Crystal & Symmetry & Method & Theoretical electronic band gap [eV] \\
\hline
Na$_{2}$PdS$_{2}$ & Cmc2$_{1}$ & HSE & 2.02 \\